Task: estimate the PET-OMat-S (machine-learned potential) result for TiNb5Co3Ni3 (Imm2).
Answer: E_form -0.2 eV per atom

Q: What does HSE give for Pd₂Ni (Immm, orthorhombic) (remark: doubtful: it includes the strain energy of another functional's geometry)?
A: The E_form is -0.2 eV per atom.

Q: What does GGA-PBEsol give for Ga₆PAs₅ (Cm, monoclinic)?
A: The E_form is -0.3 eV per atom.

Task: estimate the GGA-PBEsol result for HfZr2PdNiCuAl3 (Pm).
Answer: E_form -0.6 eV per atom